Task: estimate the LDA result for the (010) surface of Ga2AlP2Sb [Cm] (8.0 Å film) (remark: doubtful: it includes the strain energy of another functional's geometry).
Answer: surface energy per unit area 0.85 J m-2

Q: What does optB88-vdW give for the (10-10) surface of Zr3PdAu2Zn3 [P-62m] (19.3-Å-thick slab) (remark: doubtful: it includes the strain energy of another functional's geometry)?
A: The surface energy per unit area is 1.91 J m-2.